Q: What does GFN1-xTB (tight binding) give for ordered Sn<sub>0.25</sub>Ge<sub>0.125</sub>Si<sub>0.625</sub> (R3m, rhombohedral)?
A: The bulk modulus B is 69 GPa.